{"formula": "Ni₂SiP", "sg": "Pbca, No. 61", "case": "(0 0 1) surface plane", "xc": "the study of adsorption in HSE06+D4 (starting from r²SCAN's structures)", "chlorine adsorption energy E_ads at the HSE06-D4 level [eV]": -1.37, "E_ads of OH (HSE06+D4) [eV]": -1.29, "E_ads(Cl) − E_ads(OH) (HSE06+D4) [eV]": -0.08}
{"formula": "Mg₄Ti₃N₆", "sg": "R3̄m, No. 166", "case": "(0001) surface plane", "xc": "the study of adsorption in HSE06+D4 (starting from r²SCAN's structures)", "chlorine adsorption energy E_ads at the HSE06-D4 level [eV]": -2.21, "E_ads of OH (HSE06+D4) [eV]": -2.21, "E_ads(Cl) − E_ads(OH) (HSE06+D4) [eV]": 0.00}